First-principles data

LAK on r2SCAN geometries run on InGaZnO4 in the amorphous phase, In atom (bonded to 5 O; 3.58 Å from the defect) at an O vacancy holding one H (charge -1; as H on metal; the missing O was bonded to 2 In and 1 Ga; nearest metals Ga at 2.1 Å, Ga at 2.3 Å, In at 2.6 Å, In at 2.8 Å and In at 3.5 Å) (remark: such values missed their lab check, which had only other elements; a learned potential made the glass; it may ionize in a larger cell; metals trap two of the electrons, and in HSE06 such forms are almost never as stable as charge +1) finished: QCC C_Q for In-115 = 123 MHz